Within r²SCAN, BeCsAs (C2/m) is found to have a d_min(Be–any atom) of 2.222 Å.